Simulation summary

r2SCAN+U+rVV10 run on Co2(SeO3)Cl2 [P2_1/m] finished: electrons per atom (filled shells, O 2p) = 4.9, band centre from the valence band top (filled shells, O 2p) = -3.70 eV
r²SCAN run on Ca3Ac2Sb3O14 [C2/m] finished: electrons per atom (filled shells, Sb 5p) = 1.1, band centre from the Fermi level (filled shells, Sb 5p) = -4.22 eV, electrons per atom (filled shells, O 2p) = 5.0, band centre from the Fermi level (filled shells, O 2p) = -1.79 eV
r²SCAN run on Zn2(OH)3Cl [Pnma] finished: electrons per atom (filled shells, Cl 3p) = 5.7, band centre from the valence band top (filled shells, Cl 3p) = -2.19 eV
r²SCAN run on KAcCr2O8 [P-3m1] finished: electrons per atom (filled shells, Ac 5f) = 0.4, band centre from the valence band top (filled shells, Ac 5f) = -1.78 eV, electrons per atom (filled shells, O 2p) = 4.7, band centre from the valence band top (filled shells, O 2p) = -1.72 eV